Calculated properties

| Formula | Space group | System | Method | Remark | Result |
|---|---|---|---|---|---|
| 4H-SiC | #186 | silicon-site ruthenium (RuSi), 4H structure, h site of the Si sublattice, 1 × 10^20 charge-neutral defects per cm³ | PBEsol (partly with r2SCAN force constants) + T-matrix and Boltzmann transport | the same calculation in r2SCAN missed its lab check; from a small supercell, whose images affect the defect strongly | avg. phonon-defect scattering rate (ΔM only, f = 2 THz) 0.70 ns⁻¹; avg. phonon-defect scattering rate (ΔM only, f = 3 THz) 5.2 ns⁻¹; avg. phonon-defect scattering rate (ΔM only, f = 4 THz) 33 ns⁻¹; avg. phonon-defect scattering rate (ΔM only, f = 6 THz) 300 ns⁻¹; avg. phonon-defect scattering rate (ΔM only, f = 8 THz) 76 ns⁻¹; avg. phonon-defect scattering rate (ΔM only, f = 12 THz) 60 ns⁻¹ |
| AlN | - | aluminum-site phosphorus (PAl), q = -2, P relaxed off-site, no electron–phonon scattering, defect density 1e20 cm⁻³ | HSE06 (partly with r2SCAN force constants) + T-matrix and Boltzmann transport | the same calculation in r2SCAN missed its lab check on dopants that give free carriers | avg. phonon-defect scattering rate (ΔM only, f = 2 THz) 0.0026 ns⁻¹; avg. phonon-defect scattering rate (ΔM only, f = 3 THz) 0.014 ns⁻¹; avg. phonon-defect scattering rate (ΔM only, f = 4 THz) 0.049 ns⁻¹; avg. phonon-defect scattering rate (ΔM only, f = 6 THz) 0.38 ns⁻¹; avg. phonon-defect scattering rate (ΔM only, f = 8 THz) 2.4 ns⁻¹; avg. phonon-defect scattering rate (ΔM only, f = 12 THz) 2.9 ns⁻¹ |
| cassiterite (SnO2) | - | oxygen-site fluorine (FO), charge state +1, free-carrier scattering neglected, defect concentration 1 × 10²⁰ cm⁻³ | PBEsol (partly with r2SCAN force constants) + T-matrix and Boltzmann transport | the same calculation in r2SCAN missed its lab check on dopants that give free carriers | avg. phonon-defect scattering rate (ΔM only, f = 1.5 THz) 0.00053 ns⁻¹; avg. phonon-defect scattering rate (ΔM only, f = 2 THz) 0.0016 ns⁻¹; avg. phonon-defect scattering rate (ΔM only, f = 3 THz) 0.013 ns⁻¹; avg. phonon-defect scattering rate (ΔM only, f = 4 THz) 0.090 ns⁻¹; avg. phonon-defect scattering rate (ΔM only, f = 6 THz) 3.7 ns⁻¹; avg. phonon-defect scattering rate (ΔM only, f = 8 THz) 1.6 ns⁻¹ |
| m-HfO2 | - | oxygen-site fluorine (FO), O_3c site, defect charge -1, N_def = 1×10²⁰ cm⁻³, scattering by carriers omitted | HSE06 (partly with r2SCAN force constants) + T-matrix and Boltzmann transport | the same calculation in r2SCAN missed its lab check on dopants that give free carriers; the change in the bonds probably reaches beyond the atoms calculated; the host's anharmonic force constants fit less well than usual | avg. phonon-defect scattering rate (ΔM only, f = 1.5 THz) 0.00033 ns⁻¹; avg. phonon-defect scattering rate (ΔM only, f = 2 THz) 0.0010 ns⁻¹; avg. phonon-defect scattering rate (ΔM only, f = 3 THz) 0.0055 ns⁻¹; avg. phonon-defect scattering rate (ΔM only, f = 4 THz) 0.042 ns⁻¹; avg. phonon-defect scattering rate (ΔM only, f = 6 THz) 0.76 ns⁻¹; avg. phonon-defect scattering rate (ΔM only, f = 8 THz) 9.4 ns⁻¹ |
| GaInZnO4 | #160 | zinc-site aluminum (AlZn), modeled as ordered, q = +1 defects at 1E20/cm³, no phonon scattering by electrons or holes | PBEsol (partly with r2SCAN force constants) + T-matrix and Boltzmann transport | the same calculation in r2SCAN missed its lab check on dopants that give free carriers; the real, disordered material conducts heat much less well | avg. phonon-defect scattering rate (ΔM only, f = 0.5 THz) 0.0019 ns⁻¹; avg. phonon-defect scattering rate (ΔM only, f = 1 THz) 0.031 ns⁻¹; avg. phonon-defect scattering rate (ΔM only, f = 1.5 THz) 0.16 ns⁻¹; avg. phonon-defect scattering rate (ΔM only, f = 2 THz) 0.62 ns⁻¹; avg. phonon-defect scattering rate (ΔM only, f = 3 THz) 8.0 ns⁻¹; avg. phonon-defect scattering rate (ΔM only, f = 4 THz) 19 ns⁻¹ |
| cubic BN | - | nitrogen-site chlorine (ClN), defect charge +1, spin moment 1 μB, 1×10²⁰ defects per cm³, phonon-electron scattering not included | HSE06 (partly with r2SCAN force constants) + T-matrix and Boltzmann transport | the same calculation in r2SCAN missed its lab check on dopants that give free carriers; leaves out scattering by the defect's spin or reorientation | avg. phonon-defect scattering rate (ΔM only, f = 3 THz) 0.066 ns⁻¹; avg. phonon-defect scattering rate (ΔM only, f = 4 THz) 0.23 ns⁻¹; avg. phonon-defect scattering rate (ΔM only, f = 6 THz) 1.4 ns⁻¹; avg. phonon-defect scattering rate (ΔM only, f = 8 THz) 6.6 ns⁻¹; avg. phonon-defect scattering rate (ΔM only, f = 12 THz) 94 ns⁻¹; avg. phonon-defect scattering rate (ΔM only, f = 16 THz) 84 ns⁻¹ |
| beta-Si3N4 | - | silicon-site lithium (LiSi), charge state -3, free-carrier scattering neglected, defect concentration 1 × 10²⁰ cm⁻³ | HSE06 (partly with r2SCAN force constants) + T-matrix and Boltzmann transport | the same calculation in r2SCAN missed its lab check on dopants that give free carriers; this method makes the pure crystal's conductivity far too high | avg. phonon-defect scattering rate (ΔM only, f = 2 THz) 0.069 ns⁻¹; avg. phonon-defect scattering rate (ΔM only, f = 3 THz) 0.44 ns⁻¹; avg. phonon-defect scattering rate (ΔM only, f = 4 THz) 1.0 ns⁻¹; avg. phonon-defect scattering rate (ΔM only, f = 6 THz) 5.3 ns⁻¹; avg. phonon-defect scattering rate (ΔM only, f = 8 THz) 16 ns⁻¹; avg. phonon-defect scattering rate (ΔM only, f = 12 THz) 29 ns⁻¹ |
| MgO | Fm-3m | As on O's site, charge -1, no free-carrier scattering, 1e20 defects/cm³ | PBEsol (partly with r2SCAN force constants) + T-matrix and Boltzmann transport | the same calculation in r2SCAN missed its lab check on dopants that give free carriers | avg. phonon-defect scattering rate (ΔM only, f = 2 THz) 0.70 ns⁻¹; avg. phonon-defect scattering rate (ΔM only, f = 3 THz) 5.0 ns⁻¹; avg. phonon-defect scattering rate (ΔM only, f = 4 THz) 30 ns⁻¹; avg. phonon-defect scattering rate (ΔM only, f = 6 THz) 160 ns⁻¹; avg. phonon-defect scattering rate (ΔM only, f = 8 THz) 27 ns⁻¹; avg. phonon-defect scattering rate (ΔM only, f = 12 THz) 20 ns⁻¹ |
| wurtzite GaN | P63mc | Nb on Ga's site, charge +2, no free-carrier scattering, 1e20 defects/cm³ | HSE06 (partly with r2SCAN force constants) + T-matrix and Boltzmann transport | the same calculation in r2SCAN missed its lab check on dopants that give free carriers; from a small supercell, whose images affect the defect strongly | avg. phonon-defect scattering rate (ΔM only, f = 1 THz) 0.0049 ns⁻¹; avg. phonon-defect scattering rate (ΔM only, f = 1.5 THz) 0.027 ns⁻¹; avg. phonon-defect scattering rate (ΔM only, f = 2 THz) 0.095 ns⁻¹; avg. phonon-defect scattering rate (ΔM only, f = 3 THz) 0.71 ns⁻¹; avg. phonon-defect scattering rate (ΔM only, f = 4 THz) 5.3 ns⁻¹; avg. phonon-defect scattering rate (ΔM only, f = 6 THz) 9.7 ns⁻¹ |
| GaSb | - | antimony-site germanium (GeSb), charge state -1, free-carrier scattering neglected, defect concentration 1 × 10²⁰ cm⁻³ | r2SCAN + T-matrix and Boltzmann transport | this method missed its lab check on dopants that give free carriers | avg. phonon-defect scattering rate (ΔM only, f = 0.5 THz) 0.0091 ns⁻¹; avg. phonon-defect scattering rate (ΔM only, f = 1 THz) 0.18 ns⁻¹; avg. phonon-defect scattering rate (ΔM only, f = 1.5 THz) 2.1 ns⁻¹; avg. phonon-defect scattering rate (ΔM only, f = 2 THz) 8.9 ns⁻¹; avg. phonon-defect scattering rate (ΔM only, f = 3 THz) 2.7 ns⁻¹ |
| beta-Ga2O3 | - | gallium-site antimony (SbGa), Ga(oct) site, charge state 0, [defect] = 1 × 10²⁰ cm⁻³ | PBEsol (partly with r2SCAN force constants) + T-matrix and Boltzmann transport | the same calculation in r2SCAN missed its lab check | avg. phonon-defect scattering rate (ΔM only, f = 1.5 THz) 0.34 ns⁻¹; avg. phonon-defect scattering rate (ΔM only, f = 2 THz) 1.6 ns⁻¹; avg. phonon-defect scattering rate (ΔM only, f = 3 THz) 17 ns⁻¹; avg. phonon-defect scattering rate (ΔM only, f = 4 THz) 27 ns⁻¹; avg. phonon-defect scattering rate (ΔM only, f = 6 THz) 12 ns⁻¹ |
| zinc-blende GaAs | F-43m | Ru on Ga's site, charge +1, no free-carrier scattering, 1e20 defects/cm³ | r2SCAN + T-matrix and Boltzmann transport | this method missed its lab check on dopants that give free carriers | avg. phonon-defect scattering rate (ΔM only, f = 0.5 THz) 0.0023 ns⁻¹; avg. phonon-defect scattering rate (ΔM only, f = 1 THz) 0.049 ns⁻¹; avg. phonon-defect scattering rate (ΔM only, f = 1.5 THz) 0.47 ns⁻¹; avg. phonon-defect scattering rate (ΔM only, f = 2 THz) 4.8 ns⁻¹; avg. phonon-defect scattering rate (ΔM only, f = 3 THz) 5.5 ns⁻¹; avg. phonon-defect scattering rate (ΔM only, f = 4 THz) 1.1 ns⁻¹ |
| Ge | - | substitutional cadmium dopant (CdGe), charge state -2, free-carrier scattering neglected, defect concentration 1 × 10²⁰ cm⁻³ | HSE06 (partly with r2SCAN force constants) + T-matrix and Boltzmann transport | the same calculation in r2SCAN missed its lab check on dopants that give free carriers | avg. phonon-defect scattering rate (ΔM only, f = 0.5 THz) 0.0032 ns⁻¹; avg. phonon-defect scattering rate (ΔM only, f = 1 THz) 0.063 ns⁻¹; avg. phonon-defect scattering rate (ΔM only, f = 1.5 THz) 0.52 ns⁻¹; avg. phonon-defect scattering rate (ΔM only, f = 2 THz) 5.4 ns⁻¹; avg. phonon-defect scattering rate (ΔM only, f = 3 THz) 6.6 ns⁻¹; avg. phonon-defect scattering rate (ΔM only, f = 4 THz) 2.8 ns⁻¹ |
| diamond (C) | - | substitutional nitrogen dopant (NC), uncharged, spin moment 1 μB per defect, 1e20 defects per cm³ | HSE06 (partly with r2SCAN force constants) + T-matrix and Boltzmann transport | the same calculation in r2SCAN missed its lab check; leaves out scattering by the defect's spin or reorientation; from a small supercell, whose images affect the defect strongly | avg. phonon-defect scattering rate (ΔM only, f = 4 THz) 0.0011 ns⁻¹; avg. phonon-defect scattering rate (ΔM only, f = 6 THz) 0.0060 ns⁻¹; avg. phonon-defect scattering rate (ΔM only, f = 8 THz) 0.021 ns⁻¹; avg. phonon-defect scattering rate (ΔM only, f = 12 THz) 0.14 ns⁻¹; avg. phonon-defect scattering rate (ΔM only, f = 16 THz) 0.76 ns⁻¹; avg. phonon-defect scattering rate (ΔM only, f = 24 THz) 2.7 ns⁻¹ |
| alpha-Al2O3 | R-3c | Mo on Al's site, neutral, 3 unpaired electrons, 1e20 defects/cm³ | r2SCAN + T-matrix and Boltzmann transport | this method missed its lab check; leaves out scattering by the defect's spin or reorientation | avg. phonon-defect scattering rate (ΔM only, f = 2 THz) 0.58 ns⁻¹; avg. phonon-defect scattering rate (ΔM only, f = 3 THz) 4.5 ns⁻¹; avg. phonon-defect scattering rate (ΔM only, f = 4 THz) 29 ns⁻¹; avg. phonon-defect scattering rate (ΔM only, f = 6 THz) 210 ns⁻¹; avg. phonon-defect scattering rate (ΔM only, f = 8 THz) 84 ns⁻¹; avg. phonon-defect scattering rate (ΔM only, f = 12 THz) 42 ns⁻¹ |
| bixbyite In2O3 | Ia-3 | Cr on In's site, C2-symmetric In site, charge +1, 2 unpaired electrons, no free-carrier scattering, 1e20 defects/cm³ | r2SCAN + T-matrix and Boltzmann transport | this method missed its lab check on dopants that give free carriers; leaves out scattering by the defect's spin or reorientation | avg. phonon-defect scattering rate (ΔM only, f = 0.5 THz) 0.0046 ns⁻¹; avg. phonon-defect scattering rate (ΔM only, f = 1 THz) 0.070 ns⁻¹; avg. phonon-defect scattering rate (ΔM only, f = 1.5 THz) 0.35 ns⁻¹; avg. phonon-defect scattering rate (ΔM only, f = 2 THz) 1.1 ns⁻¹; avg. phonon-defect scattering rate (ΔM only, f = 3 THz) 5.9 ns⁻¹; avg. phonon-defect scattering rate (ΔM only, f = 4 THz) 23 ns⁻¹ |